crystal	space group	case	theory	remark	average nearest-neighbor outward relaxation at the defect site [Å]	greatest distance moved by any host atom [Å]
Pu2Ni2In	P4/mbm	neutral nickel-on-plutonium antisite, 30-atom simulation cell	GGA-PBEsol	not the ground state	-0.201	0.309